{"formula": "WMg6", "sg": "Fm-3m, #225", "xc": "r2SCAN+SOC", "density of states N(E) averaged over approximately EF ± 0.2 eV [states/eV per atom]": 0.910}
{"formula": "CaTiIrAl", "sg": "F-43m, #216", "xc": "HSE06", "remark": "doubtful: two programs disagree under PBEsol", "directional harmonic mean hole mass ⟨1/mh*⟩⁻¹ [m_e]": 0.958}
{"formula": "Cu2CdSiS2Se2", "sg": "Fmm2", "xc": "HSE06", "atomic volume [Å³ per atom]": 21}
{"formula": "RbCuF6", "sg": "R-3, #148", "xc": "PBEsol+DMFT", "largest lasting magnetic moment of any d shell in the paramagnetic regime [μB]": 0.000, "largest instantaneous d-shell magnetic moment [μB]": 1.103}